crystal & space group & system & functional & remark & result \\
\hline
FeNi$_{7}$ & P-6m2 & Ag$_{Ni}$ (site 1 of 4), 3.57% Ag & DFT (r2SCAN) & doubtful: differences from other cells or methods may come from unequal k-meshes, smearings or other settings & near-Fermi-level density of states (DOS, window half-width ≈ 0.4 eV) 1.181 states/eV per atom; spin polarization P close to the Fermi level -76.36 %; total magnetization of the cell 30.95 Bohr magnetons \\
Al$_{4}$CoCu$_{4}$NiPt$_{2}$Ta$_{4}$ & I-42m & - & SG4 & - & near-Fermi-level density of states (DOS, window half-width ≈ 0.4 eV) 0.425 states/eV per atom; alloy formation enthalpy from the P-4m2 parent compounds Ta$_{2}$PtNiCu$_{2}$Al$_{2}$ and Ta$_{2}$PtCoCu$_{2}$Al$_{2}$ -0.169 meV per atom \\
Ag$_{5}$Pd$_{2}$ & P-1 & - & DFT-PBEsol & - & near-Fermi-level density of states (DOS, window half-width ≈ 0.4 eV) 0.297 states/eV per atom \\
Hg$_{8}$TaZr$_{7}$ & C2/m & far pair & r2SCAN+rVV10 & - & near-Fermi-level density of states (DOS, window half-width ≈ 0.4 eV) 0.843 states/eV per atom \\
CuNiPdSn & I-4m2 & - & DFT (r2SCAN) & - & near-Fermi-level density of states (DOS, window half-width ≈ 0.4 eV) 0.427 states/eV per atom \\
NbS$_{3}$Te$_{3}$W$_{2}$ & Cm & - & BEEF-vdW & - & near-Fermi-level density of states (DOS, window half-width ≈ 0.4 eV) 0.357 states/eV per atom \\
STi & P-6m2 & - & SCAN+rVV10 & - & near-Fermi-level density of states (DOS, window half-width ≈ 0.4 eV) 0.266 states/eV per atom \\
Nb$_{6}$RhW & I4/mmm & neutral v$_{Nb}$ (8-fold site), 32-atom cell & r2SCAN+SOC & - & near-Fermi-level density of states (DOS, window half-width ≈ 0.4 eV) 0.845 states/eV per atom \\
HfPt$_{3}$Se$_{5}$Te$_{3}$ & P3m1 & Sb$_{Se}$ (site 4 of 5), 1 in 15 & rev-vdW-DF2 & - & near-Fermi-level density of states (DOS, window half-width ≈ 0.4 eV) 0.305 states/eV per atom \\
Sr4GaSi3 & Pmm2 & Ge substituting for Si (site 1 of 3), 1 in 12 & SG4 & - & near-Fermi-level density of states (DOS, window half-width ≈ 0.4 eV) 0.443 states/eV per atom \\
Ir$_{2}$Rh & Immm & Fe$_{Rh}$, 1 in 9 & DFT-PBEsol & - & near-Fermi-level density of states (DOS, window half-width ≈ 0.4 eV) 1.003 states/eV per atom; spin polarization P close to the Fermi level 3.88 %; maximum spin magnetic moment on a single atom 2.226 Bohr magnetons \\
Rh$_{7}$Y & Fm-3m & Cu$_{Rh}$ (next to 12 Rh), 1 in 28 & DFT-PBEsol & - & near-Fermi-level density of states (DOS, window half-width ≈ 0.4 eV) 1.018 states/eV per atom \\
HfN$_{4}$TiZr$_{2}$ & C2/m & - & DFT-PBEsol & - & near-Fermi-level density of states (DOS, window half-width ≈ 0.4 eV) 0.367 states/eV per atom \\
Ba$_{5}$O$_{14}$V$_{5}$ & P-3m1 & Br$_{V}$ (site 1 of 3), 1 in 5 & DFT (LDA) & - & near-Fermi-level density of states (DOS, window half-width ≈ 0.4 eV) 0.444 states/eV per atom; spin polarization P close to the Fermi level 27.86 %; maximum spin magnetic moment on a single atom 0.291 Bohr magnetons \\
Ir$_{3}$O$_{8}$Ti & R-3 & - & DFT-PBEsol & - & near-Fermi-level density of states (DOS, window half-width ≈ 0.4 eV) 0.452 states/eV per atom \\
Ba$_{3}$Cu$_{6}$GeSi$_{2}$ & C2/m & - & DFT-PBEsol & - & near-Fermi-level density of states (DOS, window half-width ≈ 0.4 eV) 0.439 states/eV per atom; largest normal-mode wavenumber at the simulation cell's Brillouin-zone center 340.5 1/cm; alloy formation enthalpy from the R-3m parent compounds BaCu$_{2}$Si and BaCu$_{2}$Ge 0.696 meV per atom \\
In$_{4}$MgMnSe$_{8}$ & R3m & S$_{Se}$ (next to 3 In and 1 Mg), 1 in 16 & DFT-PBEsol & not the ground state & near-Fermi-level density of states (DOS, window half-width ≈ 0.4 eV) 0.161 states/eV per atom; spin polarization P close to the Fermi level 49.78 %; total magnetization of the cell 9.702 Bohr magnetons; maximum spin magnetic moment on a single atom 4.214 Bohr magnetons \\
Al$_{2}$B$_{7}$CMo$_{2}$ & P1 & middle pair & HISS & - & near-Fermi-level density of states (DOS, window half-width ≈ 0.4 eV) 0.174 states/eV per atom \\
Au$_{4}$Ba$_{8}$Rh & R-3m & neutral v$_{Ba}$ (3-fold site), 26-atom cell & DFT (r2SCAN) & - & near-Fermi-level density of states (DOS, window half-width ≈ 0.4 eV) 0.697 states/eV per atom \\
Ca4Nb4Sn3Ge & Amm2 & - & DFT (r2SCAN) & - & near-Fermi-level density of states (DOS, window half-width ≈ 0.4 eV) 0.582 states/eV per atom; alloy formation enthalpy from the I4/mmm parent compounds CaNbGe and CaNbSn 7.359 meV per atom \\
AlRh$_{7}$ & Fm-3m & Au$_{Rh}$ (next to 2 Al and 10 Rh), 1 in 28 & DFT-PBEsol & - & near-Fermi-level density of states (DOS, window half-width ≈ 0.4 eV) 0.998 states/eV per atom \\
Au$_{3}$Mg$_{2}$Sc$_{2}$Zn & P-4m2 & Pb$_{Mg}$, 1 in 8 & hybrid DFT (HSE06) & - & near-Fermi-level density of states (DOS, window half-width ≈ 0.4 eV) 0.385 states/eV per atom \\
Al$_{9}$BaNi$_{2}$ & P6/mmm & - & DFT (r2SCAN) & - & near-Fermi-level density of states (DOS, window half-width ≈ 0.4 eV) 0.324 states/eV per atom \\
AgAl$_{3}$Pd & P3m1 & - & DFT-PBEsol & - & near-Fermi-level density of states (DOS, window half-width ≈ 0.4 eV) 0.201 states/eV per atom; alloy formation enthalpy from the P-3m1 parent compounds Ag$_{2}$Al$_{3}$ and Pd$_{2}$Al$_{3}$ -36.42 meV per atom \\